Computed values

| formula | symmetry | case | theory | remark | result |
|---|---|---|---|---|---|
| Sn3Bi12S19Cl2 | No. 157 | far pair | MACE-MPA-0 (machine-learned potential) | doubtful: it includes the strain energy of another functional's geometry | energy change ΔE on forming the pair from isolated defects 0.137 eV |
| Cu7Al | Fm-3m | neutral Al-on-Cu antisite (next to 2 Al and 10 Cu), 32-atom cell, Cu-rich | DFT (PBEsol) | - | energy of formation 0.43 eV |